DFT results

formula, symmetry, system, method, work function φ [eV]
BaAuGe(11-20) surface, "P-6m2, No. 187", 6.7 Å slab, r2SCAN+SOC, 3.1
MgHf2Ni4Al, P-3m1, "(10-10) surface, 3.6 Å film", DFT (LDA), 3.6
Zr2PS2, "R-3m, No. 166", "isolated sheet, thickness 1 layer", BEEF-vdW, 5.8
IrZn8(100) surface, "I4/mmm, No. 139", 16.3 Å slab, vdW-DF-cx, 3.3
PdNi2B(010) surface, "Cmcm, No. 63", 8.3 Å slab, DFT (r2SCAN), 4.8
Hf2MoPtSi2(110) surface, "Pmn2_1, No. 31", 9.7 Å slab, DFT (PBEsol), 4.3
FeRhAl2(110) surface, "P4/mmm, No. 123", 8.2 Å slab, optB88-vdW, 4.5
SrLa5In6(001) surface, "Immm, No. 71", 8.3 Å slab, hybrid DFT (HSE06), 3.4
HgBi2(10-10) surface, "P-3m1, No. 164", 7.8 Å slab, v2-sregTM, 4.2
Pd2ZnIn2, P4/mbm, "(100) surface, 3.4 Å film", optPBE-vdW, 4.4
Hf4FeGa(101) surface, "P4/mcc, No. 124", 8.3 Å slab, hybrid DFT (HSE06), 3.9
Ir5ZnAl4(110) surface, "P4/mmm, No. 123", 8.4 Å slab, GAM, 4.9